DFT results

formula & symmetry & case & theory & remark & result \\
\hline
As substituting for W in free-standing monolayer 2H-WS$_{2}$ & - & - & HSE06 & such values missed their lab check & trap level E$_{t}$ − E$_{v}$ (+/0) 0.17 eV; donor ionization energy (+/0) 2.20 eV; vacuum-referenced (+1/0) charge transition level -5.95 eV; acceptor ionization energy (0/-) 1.24 eV; trap depth E$_{c}$ − E$_{t}$ (0/-) 1.12 eV; vacuum-referenced (0/-1) charge transition level -4.88 eV \\
corundum (Al$_{2}$O$_{3}$) & - & Tc-for-Al substitution (Tc$_\text{Al}$), overall spin moment 2 μB when the defect charge is +2, 3 μB when it is +1 & HSE06 & - & trap level E$_{t}$ − E$_{v}$ (2+/+) 1.05 eV; trap depth E$_{c}$ − E$_{t}$ (2+/+) 7.07 eV \\
cubic Y$_{2}$O$_{3}$ & - & defect pair of a Ca-for-Y substitution and a Hf-for-Y substitution (Ca$_\text{Y}$–Hf$_\text{Y}$), most favourable atomic arrangement for each defect charge & HSEsol & not checked against measurements & acceptor ionization energy (0/-) 5.46 eV; d(E$_{T}$ − E$_{V}$)/dp, 0/-1 level 19 meV/GPa; pressure derivative of the (0/-1) level depth below the conduction-band minimum 8 meV/GPa \\
cassiterite (SnO$_{2}$) & - & Rh-for-Sn substitution (Rh$_\text{Sn}$), overall spin moment 1 μB when the defect charge is 0, 0 μB when it is -1 & HSE06 & - & acceptor ionization energy (0/-) 2.19 eV; trap depth E$_{c}$ − E$_{t}$ (0/-) 0.67 eV \\
bixbyite In$_{2}$O$_{3}$ & Ia-3 & defect pair of the H interstitial and interstitial O (H$_\text{i}$–O$_\text{i}$), total magnetic moment 0 μB for q = +1 and 1 μB for q = 0, metastable configuration at q = +1 & DD-r²SCAN & one charge is never the lowest (negative U) & trap level E$_{t}$ − E$_{v}$ (+/0) 2.03 eV; donor ionization energy (+/0) 1.49 eV \\
HfZrO$_{4}$ & P-1 & Pd interstitial (Pd$_\text{i}$), chemically ordered alloy & r²SCAN with HSE06 band edges & a lower state may be missing; less sure for a partly filled d or f shell; the host's gap may be too narrow & trap level E$_{t}$ − E$_{v}$ (0/2-) 4.72 eV; trap depth E$_{c}$ − E$_{t}$ (0/2-) 0.66 eV \\
Al$_{2}$SbAs & P-4m2 & O-for-As substitution (O$_\text{As}$), chemically ordered alloy & r²SCAN+rVV10 with HSE06 band edges & spin-orbit coupling matters here, and is left out; this method missed its lab check & trap level E$_{t}$ − E$_{v}$ (+/-) 0.74 eV; trap depth E$_{c}$ − E$_{t}$ (+/-) 0.59 eV \\
cubic Sc$_{2}$O$_{3}$ & Ia-3 & Ca-for-Sc substitution (Ca$_\text{Sc}$), substitutional site 8a, coordination number 6 with O ligands, mean bond length at the site 2.12 Å & HSE06 & a charge may not be stable; the host's gap may be too narrow; not checked against measurements & trap level E$_{t}$ − E$_{v}$ (2+/+) 0.28 eV; trap depth E$_{c}$ − E$_{t}$ (2+/+) 5.43 eV \\